DFT results

α-AlF3(01-12) with one added AlF3 unit, added Al atom (originally bonded to 5 F) carrying 2 Br (the surface has 2 F fewer), 1.92 nm² cell by r2SCAN+rVV10 (remark: a state may be metastable) → Bader atomic charge of Al 2.53 e, total net charge on the ligands (Bader) -1.52 e, displacement of the Al atom away from the surface 0.18 Å, shortest bond length between the Al atom and the surface 1.80 Å, number of surface bonds retained by the Al atom 3
SiO2 on pseudomorphic Si0.5Ge0.5(001) with the in-plane lattice constant of Si, Si dangling bond (backed by two Si and one Ge, a centre of the Pb family) near the interface, 0.9 Å into the Si0.5Ge0.5 from interface 1, total charge +1, reaction: Si-H + H in a bond of the channel → bare Si + H2 by HISS (remark: one path at one site in one model; the same calculation in HSE06 missed its lab check) → initial-state energy relative to an isolated neutral dangling bond, gas-phase H2 and a hole at the valence-band maximum of Si0.5Ge0.5 -0.38 eV, transition state (TS) energy with the zero set at the non-interacting neutral dangling bond, gas-phase H2 and Si0.5Ge0.5 valence-band-edge hole 1.22 eV, energy of the final configuration relative to an isolated uncharged dangling bond, H2 in vacuum and a hole at the valence-band maximum of Si0.5Ge0.5 0.37 eV
diamond-cubic germanium, P on a lattice site by DD-RSH-CAM (remark: this method missed its lab check) → highest stable defect charge state 1 e, lowest stable charge state 0.00 e
reaction Zr(SH)4(g) → Zr(SH)3(g) + SH(g) by CCSD(T)//ωB97X-D3(BJ) (remark: not checked against measurements) → 0 K bond dissociation energy 3.82 eV
m-ZrO2(-111) hydroxylated with 4.5 bridging OH nm⁻², reaction [C5H7O2]* + MoO2Cl2 → Cl* + [C5H7O2]MoO2Cl* at a full inhibitor layer of acetylacetone (enol) (bound by Hacac + OH* → C5H7O2* + H2O; 3.0 per nm²), less one molecule per cell,, supercell area 1.33 nm², p_gas = 10 Pa by transition-state theory on HSE06-D3(BJ)//r2SCAN+rVV10 (remark: not checked against measurements; the product can fall back, so it assumes a further step that takes 1 s; the reference layer relaxed to a lower form; with estimated vibrations) → lg(r_net / s⁻¹) per site, competing pathways excluded, T = 250 °C -8.7, lg(r_net / s⁻¹) per site, competing pathways excluded, T = 400 °C -9.3, lg(r_net / s⁻¹) per site, competing pathways excluded, T = 550 °C -10.3
uncovered (111) face of copper, surface Cu atom (bonded to 9 Cu, and to Cl and Zr of the adsorbate; 0.1 Å above the adsorbate-free surface's top heavy atom; one of 4 alike) beside intact adsorbed ZrCl4, 1.14 nm⁻² coverage by RPBE ΔSCF on r2SCAN+rVV10 geometries (remark: its lab check passed, but had no case like this) → Cu 2p3/2 core-level binding energy (CLBE, Fermi-level reference, aligned to one measured peak) 932.58 eV, Cu 2p3/2 chemical shift referenced to the substrate's own Cu 2p3/2 line -0.23 eV
aqueous cleavage of the Si-O bond of Si(OH)3-OAs(OH)2 (a cluster model of arsenic-doped oxide) by HF with H3O⁺, with 3 extra water molecules treated explicitly, 1 mol L⁻¹ preassembled etchant, via an associative pathway by r2SCAN-D4/SMD//B3LYP-D4 (remark: this method missed its lab check) → Gibbs energy of activation at 25 °C taken as the largest increase from the reactants or any preceding minimum 47.1 kJ/mol, log10 of the reaction rate per bond in 1/s from the Eyring equation at 25 °C with the preassociated etchant complex at 1 M 4.5
reactant complex of the gas-phase reaction Si(CH3)3(NHSi(CH3)3) + Si(NH2)(OSiH3)3 → Si(CH3)3(NHSi(OSiH3)3) + Si(CH3)3(NH2), singlet; second reactant: a molecular model of an amino group on oxide; surface modeled: silicon oxynitride by ωB97X-D3(BJ) → length of the Si–N bond that is cleaved in the reaction 1.74 Å, Si-N MBO (bond broken on reaction) 1.03, length of the H–N bond that is cleaved in the reaction 1.01 Å, H-N MBO (bond broken on reaction) 0.90, r(Si–N) for the bond made in the reaction 3.86 Å, Mayer bond index of the Si-N bond that the reaction creates 0.00
planar-constrained hexagonal h-Al0.75Sc0.25N with 16.7% of the cations replaced by Y, in-plane cell vectors of the wurtzite phase's (0001) plane scaled by +1% biaxial strain, one special quasi-random Al28Sc12Y8N48 cell by r2SCAN (remark: not checked against measurements) → energy difference from the wurtzite film, E − E_film(wurtzite) 194.8 meV per formula unit
gaseous BCl3(PH3), name: trichloro(phosphine)boron by ωB97M-V without VV10//ωB97X-D3(BJ) → permanent dipole moment 5.57 D
Ir adatom on free-standing monovacancy graphene (one C atom missing) by RPBE on r2SCAN+rVV10 geometries (remark: the same calculation in r2SCAN+rVV10 missed its lab check) → binding strength at the deepest site, measured from the isolated atom (positive if bound) 8.46 eV, ΔE_TS for atom permeation, referenced to the gas-phase atom -4.82 eV, ΔE_min (ref. adatom on pristine sheet) -7.81 eV, ΔE_TS for passing through the sheet (ref. adatom on pristine sheet) -4.17 eV
gaseous Cu(NH2), name: amidocopper by ωB97M-V//ωB97X-D3(BJ) → Cu(4s) character of the attached electron's orbital at the anion's equilibrium geometry 65 %, N(2p) character of the attached electron's orbital at the anion's equilibrium geometry 11 %, Cu(3d) character of the attached electron's orbital at the anion's equilibrium geometry 5 %, portion of the geometry-optimised anion's extra-electron orbital falling outside the shells occupied in the free atoms 17 %, root-mean-square orbital radius r_rms of the excess electron (relaxed anion) 2.5 Å
the gas-phase dissociation Os(OH)⁺ → Os + OH⁺ by ωB97M-V//ωB97X-D3(BJ) (remark: not checked against measurements; includes a large, rough spin-orbit shift) → dissociation energy at 0 K 8.17 eV
Y6Pt13Al4 in Im-3m, cubic, structure optimized with r2SCAN by PBEsol → specific Sharvin conductance, (001) plane 0.254 ×10¹⁵ S/m², specific Sharvin conductance, (110) plane 0.251 ×10¹⁵ S/m², specific Sharvin conductance, (111) plane 0.253 ×10¹⁵ S/m²
reaction of HCl with Al(OH)2(H2O)–SbH2 (model compound for AlSb) that cleaves the Al–Sb linkage in aqueous solution, 1 M pre-complexed etchant, +3 explicit H2O, new metal-ligand bond forms first by LC-ωPBE-D3(BJ)/SMD//B3LYP-D4 (remark: this method missed its lab check; includes the metal's uptake of water; the metal may hold too few waters) → G_rel of the reactant complex (RC) at 25 °C, with the infinitely separated reactants set to zero -14.8 kJ/mol, ΔG‡(TS1) vs. separated reactants (Al–Cl formation, 25 °C) -5.7 kJ/mol, ΔG(INT1) at 25 °C relative to separated reactants (scissile bond intact, incoming non-water ligand coordinated to the metal) -30.5 kJ/mol, free energy of the second transition state (Al–Sb bond breaking) relative to the isolated reactants at 25 °C 11.6 kJ/mol, Gibbs energy of the second intermediate relative to the separated reactants (with the bond broken and a new group other than water on the metal, 25 °C) -3.5 kJ/mol, Gibbs energy ΔG of transition state 3 (hydrogen transfer step) with respect to infinitely separated reactants at 25 °C -3.6 kJ/mol
amorphous InGaZnO4 (cooled at 3 K/ps), H atom (neighbours Zn at 1.69 Å (which has 3 O), Zn at 1.87 Å (4 O), In at 2.18 Å (5 O); nearest O at 2.42 and 2.58 Å) at interstitial H (charge -1; as H on metal; nearest metals Zn at 1.7 Å, Zn at 1.9 Å, In at 2.2 Å, Ga at 2.7 Å and Ga at 3.1 Å) by HSE06 on r2SCAN geometries (remark: such values missed their lab check, which had only other elements; a learned potential made the glass; usually not the lowest form at this charge; includes a lasting rearrangement of the glass) → C_Q(²H) 0.042 MHz, asymmetry parameter η of the electric field gradient tensor 0.77
polar Pca2₁ phase of Hf0.5Zr0.5O2 with 6.25 cat.% Y and 6.25 cat.% Ta, ε_biax = +2%, (001) film, one Hf14Zr14Y2Ta2O64 SQS, monodomain, axes: 1 long, 3 along P (P = 0 in fluorite) by r2SCAN (remark: not checked against measurements) → stiffness tensor element c11 157 GPa, stiffness tensor element c22 349 GPa, stiffness tensor element c33 345 GPa, stiffness tensor element c23 99 GPa, stiffness tensor element c13 37 GPa, stiffness tensor element c12 35 GPa
hydrogen-free a-SiOC containing 9 at.% carbon (Si42C10O64 cell), reaction Si-O + HF → Si-F + H-O of one molecule with one Si-O bond, avg. over 3 typical bond sites by PBE0-D3(BJ) on r2SCAN+rVV10 geometries (remark: the same calculation in r2SCAN+rVV10 missed its lab check on reaction energies; the glass is a bond-switching model; at some sites the attacked bond doesn't fully break) → energy of reaction from the separated gas molecule and glass, negative when energetically favored 0.42 eV
3C-carborundum, Ni on the Si site, N↑ − N↓ equivalent to 1 μB at q = +1 and 2 μB at q = 0 by HISS (remark: such values missed their lab check) → structural relaxation energy of the q = +1 state from the atomic positions of the q = 0 state 0.29 eV, Huang–Rhys factor in charge state +1, starting from the geometry of charge state 0 4.9, effective mode energy in charge state +1, one-dimensional +1/0 configuration coordinate 50 meV, structural relaxation energy of the q = 0 state from the atomic positions of the q = +1 state 0.33 eV, Huang–Rhys factor in charge state 0, starting from the geometry of charge state +1 5.1, effective mode energy in charge state 0, one-dimensional +1/0 configuration coordinate 55 meV
α-aluminum(III) oxide, Br on the O site, defect charge +1, conc. 1E20 cm-3, w/o free-carrier scattering, directional avg. by r2SCAN + T-matrix and Boltzmann transport (remark: this method missed its lab check on dopants that give free carriers; the defect's scattering is probably a little low) → lattice thermal conductivity at 300 K with defect scattering from force-constant changes only 32.3 W m-1 K-1
MoF* → Mo* + F* on Mo(110) by rev-vdW-DF2 → molybdenum-fluorine distance in the activated complex (bond being broken) 2.80 Å, magnitude of the imaginary frequency at the transition state in the rigid-slab approximation 132 cm⁻¹, Bader charge on the adsorbate in the transition state (net) -0.66 e, zero-point energy contribution to the forward activation barrier -0.02 eV
polar orthorhombic (Pca21) Hf0.25Zr0.75O2 with uncompensated vacancies on 6.25% of the O sites, stress-free, one quasi-random Zr24Hf8O60 cell, single domain, axis 1 the long one and 3 along the polarization as counted from fluorite by r2SCAN (remark: not checked against measurements) → piezoelectric strain coefficient d33 -4.4 pm/V, piezoelectric strain coefficient d31 -2.1 pm/V, piezoelectric strain coefficient d32 -2.5 pm/V, piezoelectric strain coefficient d15 -2.9 pm/V, piezoelectric strain coefficient d24 7.5 pm/V, substrate-clamped piezoelectric response d33,f along c -5.90 pm/V
wurtzite AlN doped with La (8.33% of all cation sites), with the dopants restricted to alternating c-planes, unstrained Al44La4N48 supercell by r2SCAN+rVV10 (remark: not checked against measurements) → cell length a 3.174 Å, unit-cell dimension along the c axis 5.093 Å
gaseous 2-C5F8, name: octafluoro-2-pentyne by binary-encounter-Bethe (BEB) theory on Hartree-Fock orbitals with an ωB97M-V threshold → σ_max (total electron-impact ionization) 13.9 Å²
free-standing Hf0.5Zr0.5O2 slab (parent phase: polar orthorhombic Pca21, orientation: (100), cation layers: 6), c-axis polarization, alternating hafnium and zirconium planes, H2O uptake of 2 per 26 Å² per side by HSE06 on r2SCAN+rVV10 geometries (remark: not checked against measurements; sensitive to the arrangement of H; the k-mesh can miss a band edge) → bulk-based EA of the positively polarized surface 1.19 eV, depth of the bulk conduction band minimum below the vacuum level of the negative polar face 1.13 eV
gaseous MoCpH(CO)2⁺, doublet, cation of: dicarbonyl(cyclopentadienyl)hydridomolybdenum by ωB97X-D3(BJ) → θ(Cp-Mo-H) 97 degrees
rearranged form of amorphous SiO2 with F, in-plane supercell area: 1.45 nm2 by r2SCAN+rVV10 (remark: one patch of a glass that a learned potential made) → VBM of the upper half of the slab vs. vacuum -9.15 eV, lowest empty level of the top half of the slab, measured from vacuum -2.43 eV
the second transition state in the aqueous cleavage of the B-O bond of B(OH)2-OSi(OH)3 (a cluster model of borosilicate glass) by H3PO4 with H3O⁺, 3 further explicit waters, etchant at 1 mol/L, its parts already together, associative path; at this point: H transfer by ωB97M-V/SMD//B3LYP-D4 → B–O(leaving group) Wiberg bond index 0.65, IAO atomic charge at the B centre 0.89 e, leaving-oxygen IAO charge -0.81 e
OH-terminated amorphous TiO2 (4.1 OH nm⁻²), reaction O-[C3H9Si]* + HfCl4 → O-HfCl3* + [C3H9Si]Cl at a full inhibitor layer of (dimethylamino)trimethylsilane (bound by SiMe3(NMe2) + H* → SiC3H9* + C2H7N; 3.4 per nm²), less one molecule per cell,, supercell area 1.46 nm², p_gas = 10 Pa by transition-state theory on ωB97M-V//r2SCAN+rVV10 (remark: not checked against measurements; one patch of a glass that a learned potential made; with estimated vibrations) → log10 of the rate constant from the adsorbed state in s⁻¹ at 250 °C -5.1
hexagonal dinickel silicide, structure optimized with r2SCAN by HSE06 (remark: the lattice has imaginary phonons at 295 K in one or more functionals) → a-axis ρ₀λ figure of merit in the constant-mean-free-path approximation 7.89 ×10⁻¹⁶ Ω m², ρ₀λ product along c (constant mean free path approximation) 8.63 ×10⁻¹⁶ Ω m², ρλ product (constant mean free path, from the direction-averaged conductivity) 8.12 ×10⁻¹⁶ Ω m²
amorphous WO3 slab with a surface OH density of 4.1 per nm², modeling the native oxide on tungsten, reaction O-H* + SiMe2(NMe2)2 → O-SiMe2(NMe2)* + HNMe2 (with further changes of bonds; SiMe2(NMe2)2 = bis(dimethylamino)dimethylsilane), supercell area 1.46 nm², p_gas = 10 Pa by transition-state theory on rev-vdW-DF2//r2SCAN+rVV10 (remark: not checked against measurements; one patch of a glass that a learned potential made; other bonds change too) → Arrhenius activation energy for desorption of the gaseous product at 250 °C 0.33 eV, log10 of the desorption rate constant of the gaseous product in s⁻¹ at 250 °C 13.0
the gas-phase reaction Si(iPr)(NMe2)3 → SiH(NMe2)3 + propene by CCSD(T)//PBE0-D3(BJ) (remark: not checked against measurements) → ΔH_298K for the reaction 110.8 kJ/mol